Simulation summary

r2SCAN ΔSCF run on a-InGaZnO4 at a low density of 5.24 g/cm³, Zn atom (neighbours O at 1.93, 1.96, 1.96 and 2.11 Å; nearest metal Ga at 2.93 Å), quenched sample no. 8, free of defects (remark: not checked against measurements; a learned potential made the glass) finished: core-level Zn 2p binding-energy shift (relative to its element's mean in the defect-free film) = 0.02 eV